Simulation summary

r2SCAN predicts that an interstitial Cu atom in organosilicate glass (SiCOH) with one methyl per three Si atoms (charge +2, mean over cells' lowest sites) (remark: the glass is a bond-switching model) has a q$_{Bader}$(Cu) of 1.26 e and a net spin moment of 1 μB.
r2SCAN on r2SCAN+rVV10 geometries gives a surface Cu atom (bonded to 9 Cu, and to 2 Ge of the adsorbate; 0.2 Å above the adsorbate-free surface's top heavy atom) beside intact adsorbed Ge2H6 on bare Cu(111) (coverage 1.14 per nm²) (remark: partly dissociated, with a bond stretched by over 18%; at best metastable, as a reacted form is lower) a Cu Bader charge (ground state) of -0.04 e and a q$_{Bader}$(Cu) with the core hole (hole charge included) of 0.49 e.
r2SCAN gives Cu$_\text{i}$ diffusion in cobalt silicide CoSi$_2$ (No. 225) a net Bader charge of the Cu atom in the transition state of 0.05 e, a local magnetic moment on Cu in the transition state of 0.0 μB, a relaxation volume ΔV$_{rel}$ at the transition state of 13.5 Å^3, a d$_{min}$(Cu-Si) at the TS of 2.34 Å and a d$_{min}$(Cu-Co) at the TS of 2.56 Å.
r2SCAN gives an additional copper atom in the amorphous TeO$_2$ matrix (charge 0, mean over cells' lowest sites) (remark: a learned potential made the glass) a q$_{Bader}$(Cu) of 0.90 e and a net spin moment of 1 μB.
rev-vdW-DF2 predicts that one Cu atom on a free-standing pristine TaS$_2$ monolayer with the trigonal prismatic 1H structure (where it lands) has a q$_{Bader}$(Cu) of 0.52 e, a μ_Cu (Hirshfeld) of 0.00 μB, a net spin moment of 0 μB, a nearest-neighbour Cu–S distance of 2.25 Å and a nearest-neighbour Cu–Ta distance of 2.72 Å.
r2SCAN predicts that Cu_Ta in a-Ta$_4$N (mean over sites) (remark: a learned potential made the glass) has a q$_{Bader}$(Cu) of -0.59 e, a V$_{Bader}$(Cu) of 15.1 Å^3, a magnetic moment of Cu of 0.0 μB and a separation of the copper atom from its closest neighbor of 2.39 Å.
r2SCAN+rVV10 predicts that one Cu atom on free-standing monolayer 1H-MoS2 with one S vacancy in the upper face, at 2% biaxial tension (where it lands from below) has a q$_{Bader}$(Cu) of 0.58 e, a μ_Cu (Hirshfeld) of 0.00 μB, a net spin moment of 1 μB, a nearest-neighbour Cu–S distance of 2.22 Å and a nearest-neighbour Cu–Mo distance of 2.64 Å.
r2SCAN predicts that copper diffusing by the vacancy mechanism in Ti$_3$SiC$_2$ (No. 194) (on Si's site, paired with a vacancy of Si) has a QTAIM charge of Cu in the ground-state configuration of -0.81 e, a magnetic moment of Cu in the lowest-energy state of 0.0 μB, a ΔV$_{rel}$ (ground state) of 2.6 Å^3, a closest Cu-Si contact in the lowest-energy structure of 2.70 Å and a closest Cu-Ti contact in the lowest-energy structure of 2.71 Å.
r2SCAN gives an extra Cu atom in organosilicate glass (SiCOH) with two methyl groups to three Si (charge +2, mean over cells' lowest sites) (remark: the glass is a bond-switching model) a q$_{Bader}$(Cu) of 1.25 e and a net spin moment of 1 μB.
r2SCAN predicts that an additional copper atom in the amorphous Si$_3$N$_4$ matrix (charge +1, mean over cells) (remark: a learned potential made the glass) has a Cu Bader charge, transition-state configuration of migration of 0.56 e, a saddle-point net spin moment for migration of 0 μB, a d$_{NN}$(Cu) at the migration transition state of 1.88 Å and a glass strain energy at the top of the migration barrier of 1.80 eV.
r2SCAN predicts that Cu$_\text{i}$ diffusion in tantalum nitride Ta$_4$N$_3$ (No. 139) (an ordered alloy) has a QTAIM charge of Cu in the ground-state configuration of -1.25 e, a magnetic moment of Cu in the lowest-energy state of 0.0 μB, a ΔV$_{rel}$ (ground state) of 11.3 Å^3 and a closest Cu-Ta contact in the lowest-energy structure of 2.30 Å.
r2SCAN gives a copper atom occupying a ruthenium lattice site in RuTi intermetallic (No. 221) a Cu Bader charge of -0.79 e, a local magnetic moment on Cu of 0.0 μB, a defect relaxation volume of -0.2 Å^3, a shortest Cu-Ti interatomic distance of 2.65 Å and a shortest Cu-Ru interatomic distance of 3.05 Å.
r2SCAN predicts that an extra Cu atom in amorphous CaMgSi2O6 (charge +1, mean over cells) (remark: a learned potential made the glass) has a Cu Bader charge, transition-state configuration of migration of 0.66 e, a saddle-point net spin moment for migration of 0 μB, a d$_{NN}$(Cu) at the migration transition state of 1.90 Å and a glass strain energy at the top of the migration barrier of 1.29 eV.
r2SCAN predicts that an additional copper atom in the amorphous Hf$_{41}$Si$_{11}$N$_{48}$ matrix (relaxed from the largest voids, mean over sites) (remark: a learned potential made the glass) has a Bader charge of Cu at the saddle point of the lowest-barrier hop of -0.27 e, a volume of the Bader basin of Cu at the easiest hop's saddle of 16.7 Å^3, a magnetic moment of Cu at the saddle point of the lowest-barrier hop of 0.0 μB and a Cu nearest-neighbor distance in the transition state of the easiest hop of 2.07 Å.
r2SCAN gives Cu replacing Au at the peak of the γ-surface path for a 1/6[11$\bar{2}$] displacement on (111) in Au (No. 225) a Q$_{Bader}$(Cu), site nearest the fault plane of 0.43 e, a distance between copper and its closest atom, for Cu on the site nearest the fault plane of 2.782 Å, a QTAIM charge of Cu at a site remote from the fault of 0.44 e, a nearest-neighbor distance of Cu far from the fault of 2.858 Å and a relaxation volume Ω$_{rel}$ in the bulk-like region distant from the fault of -5.0 Å^3.
r2SCAN gives Cu on Ta's site in amorphous TaC (mean over sites) (remark: a learned potential made the glass) a q$_{Bader}$(Cu) of 0.29 e, a V$_{Bader}$(Cu) of 12.4 Å^3, a magnetic moment of Cu of 0.0 μB and a separation of the copper atom from its closest neighbor of 2.06 Å.